Simulation summary

Task: estimate the RPBE result for NO adsorbed on W(110), with half a layer of O in threefold hollows (2×1) (coverage 0.88 per nm², intact) (remark: not checked against measurements).
Answer: E_ads (negative for stable adsorption) -2.10 eV

Q: What does PBEsol on r²SCAN geometries give for Mo on Ta's site in amorphous Ta36Si14N50 (mean over sites) (remark: not checked against measurements; a learned potential made the glass; the electronic state varies in some hops; only 1 site gave a value; sites were chosen for an easy hop of the host's atom)?
A: The vacancy-mediated migration barrier into an adjacent Ta vacancy is 1.14 eV and the excess activation energy of vacancy-mediated hopping over Ta's own (hop barrier difference less vacancy binding) is 0.97 eV.

Task: estimate the r²SCAN+rVV10 result for Mo(CO)6 adsorbed on a full inhibitor layer of (dimethylamino)trimethylsilane (bound by SiMe3(NMe2) + H* → SiC3H9* + C2H7N; 2.8 per nm²) on non-crystalline SiO2 with 4.1 surface OH groups per square nanometer (simulation cell cross-section 1.45 nm²) (remark: one patch of a glass that a learned potential made; the slab has a lower form).
Answer: shortest O–H distance between the molecule and an inhibitor (O in the molecule, H in the inhibitor) 2.59 Å, z(Mo, precursor) − z(top heavy atom, undisturbed layer) 1.8 Å and sum of the Bader net atomic charges over the adsorbed molecule -0.03 e

Task: estimate the DD-r²SCAN result for a N dopant on an O site in orthorhombic hafnia (Pca21) (most stable configuration of each charge state) (remark: the supercell may bias an open shell's anisotropy; not checked against measurements).
Answer: rate of change of formation energy with (001) in-plane biaxial tensile strain at charge 0 -25 meV/% and strain derivative of the defect formation energy under uniaxial tension along [100], charge state 0 -4 meV/%

Task: estimate the RPBE result for hexagonal aluminum nitride (P63mc) (WZ phase, relaxed [0001] tensile test, constant P = −2 GPa, σ and ε referenced to the hydrostatic state).
Answer: tensile Cauchy stress σ at a strain of 1% 3.11 GPa, tensile Cauchy stress σ at a strain of 2.5% 7.86 GPa, tensile Cauchy stress σ at a strain of 5% 15.6 GPa, tensile Cauchy stress σ at a strain of 7.5% 22.7 GPa, tensile Cauchy stress σ at a strain of 10% 28.5 GPa and tensile Cauchy stress σ at a strain of 12.5% 32.3 GPa

Task: estimate the harmonic transition-state theory on RPBE//rev-vdW-DF2 result for the reaction CH3C(O)NCH2* + O* → CH3C(O)NCH* + OH* on Ni(111).
Answer: log10 k_fwd (s⁻¹ per site, unit coverages) at 200 °C -0.6, log10 k_fwd (s⁻¹ per site, unit coverages) at 300 °C 1.8, log10 k_fwd (s⁻¹ per site, unit coverages) at 400 °C 3.6 and log₁₀(k_−1/s⁻¹), reverse step, per site with θ = 1 for each reacting adsorbate, T = 300 °C 4.2

Q: What does HSE06 + Boltzmann transport with a constant mean free path give for hexagonal Nb1 Pb1 S2 (P63/mmc) (at the r2SCAN equilibrium geometry) (remark: the same calculation in r2SCAN missed its lab check; so anisotropic that a polycrystal's value can lie far from the mean)?
A: The nH(295 K) from the magnitude of the mean Hall coefficient is 0.606 ×10²² cm⁻³ and the μH/λ at 295 K (mean free path λ in nm) is 4.49 cm2/V·s.

Task: estimate the DFT (LDA) result for N-doped Pca2₁ HfO2 with N substituting on 3.12% of the anion sublattice and compensating O vacancies on 1.56% of O sites (Hf32O61N2 supercell, +2% biaxial strain in the (001) film plane) (remark: not checked against measurements).
Answer: unit-cell parameter a 5.282 Å, b lattice parameter 5.079 Å and lattice constant c 4.953 Å

Q: What does ωB97M-V/C-PCM//B3LYP-D4 give for Si-O scission by OH⁻ (aqueous, HSQ cluster model SiH(OH)2-OSiH3) (extra explicit waters: 3, etchant: 1 M, mechanism: associative) (remark: this method missed its lab check; the change with temperature is unreliable)?
A: The common logarithm of the transition-state theory (TST) rate per bond per second in 1 molar etchant at 80 °C is 6.4.

Q: What does rev-vdW-DF2 give for the reaction 3 Ni(acac)2(g) + AlCl3(g) + 9/2 H2(g) → Ni3Al(s) + 6 CH3CCC(CH3)O(g) + 3 HCl(g) + 6 H2O(g) (acac: acetylacetonate) (remark: this method missed its lab check, putting depositions too far uphill)?
A: The electronic reaction energy ΔEr is 12.59 eV, the Gibbs reaction energy at 200 °C, all gases at 1 bar each is 5.72 eV, the Gibbs reaction energy at 300 °C, all gases at 1 bar each is 4.30 eV and the Gibbs reaction energy at 400 °C, all gases at 1 bar each is 2.90 eV.

Q: What does DFT-r2SCAN give for an O atom (bonded to 4 Zn; 3.29 Å from the defect) at an O vacancy (charge 0; the missing O was bonded to 1 In, 1 Ga and 2 Zn; nearest metals Ga at 1.7 Å, Zn at 1.7 Å, Zn at 1.9 Å, In at 2.8 Å and Ga at 3.5 Å) in amorphous In-Ga-Zn oxide (In:Ga:Zn = 1:3:6) (remark: such values missed their lab check; a learned potential made the glass)?
A: The ¹⁷O QCC (C_Q) is 1.61 MHz and the asymmetry parameter of the nuclear quadrupole interaction is 0.70.

Q: What does r²SCAN on r²SCAN+rVV10 geometries give for a B atom (in BCl2; bonded to 2 Cl, and to O of the surface) of reacted BCl3 (split into BCl2 (on O) and Cl (on Al)) on am-Al2O3 with a surface F concentration of 7.2 at./nm² (coverage = 0.90/nm2) (remark: one small patch, and a learned potential made the glass; the surface is metastable, as it has a lower form; other products may be lower)?
A: The net Bader charge of the boron atom in the ground state is 2.18 e, the QTAIM charge of B in the presence of the core hole, including the hole's charge is 1.24 e and the Bader electrons gained by the adsorbate upon core-hole creation (overestimates the charge transfer) is 0.48.

Q: What does ωB97M-V/SMD//B3LYP-D4 give for the second transition state in the aqueous cleavage of the Si-H bond of Si(GeH3)(SiH3)(OH)-H (a cluster model of SiGe) by OH⁻ (3 further explicit waters, etchant at 1 mol/L, associative path; at this point: Si-H breaks and 2 H transfers)?
A: The Wiberg index of the scissile Si–H bond to the leaving group is 0.06, the IAO charge on the central Si atom is 1.09 e and the IAO charge on the leaving H is -0.49 e.

Q: What does LAK on r²SCAN geometries give for an In atom (neighbours O at 2.06, 2.06, 2.08, 2.17 and 2.29 Å; nearest metal Zn at 3.28 Å; 4.36 Å from the defect) at an O vacancy (charge +1; the missing O was bonded to 2 In and 2 Zn; nearest metals Zn at 2.0 Å, In at 2.0 Å, In at 2.4 Å, Zn at 2.8 Å and In at 3.4 Å) in amorphous InGaZnO_x (In/Ga/Zn molar ratio 2/1/3) (remark: a learned potential made the glass; it may ionize in a larger cell; this form is never the stable one in HSE06)?
A: The s-orbital spin population in the atom's PAW sphere is 0.002 electrons, the p-projected spin density integrated over the atomic PAW sphere is -0.001 electrons and the on-site d spin population (PAW sphere) is 0.000 electrons.

Task: estimate the r²SCAN+rVV10 result for the reaction [CH3S]* + HfCp(NMe2)3 → NMe2* + [CH3S]Hf(C5H5)(NMe2)2 (HfCp(NMe2)3 = (cyclopentadienyl)tris(dimethylamido)hafnium) at a full inhibitor layer of methanethiol (bound by MeSH → CH3S* + ½ H2; 6.3 per nm²), less one molecule per cell, on bare Ru(0001) (1.57 nm² cell) (remark: not checked against measurements; the separated products may be too high).
Answer: reaction energy including product desorption, relative to the separated reactants 1.10 eV

Q: What does DFT-PBEsol give for monoclinic HfO2, space group P21/c, doped with lanthanum (12.5% of cation sites) and containing 3.12% compensating oxygen vacancies (epitaxially strained to the (001) plane of the polar phase at 0% biaxial strain, in its own lowest-energy orientation, single Hf28La4O62 SQS) (remark: not checked against measurements)?
A: The minimum pseudocubic lattice parameter is 5.091 Å, the intermediate pseudocubic lattice constant is 5.261 Å and the longest pseudocubic lattice parameter is 5.336 Å.